* Sc2AsS [R-3m], (11-20) surface, 5.6 Å film: r²SCAN density of states within about 0.2 eV of the Fermi level 0.388 states/eV per atom